Task: estimate the r2SCAN on r2SCAN+rVV10 geometries result for a surface N atom (bonded to 2 H and Si, and to Al of the adsorbate; donating an H bond to N; level with the adsorbate-free surface's top heavy atom) beside intact adsorbed AlMe2Cl on NH2/NH-terminated β-Si3N4(0001) with 6.0 NH2 nm⁻² and 6.0 NH nm⁻² (surface coverage 0.67 nm⁻²).
Answer: Bader effective charge of nitrogen in the ground state -1.74 e and Bader charge on core-ionised N, counting the hole's positive charge -1.52 e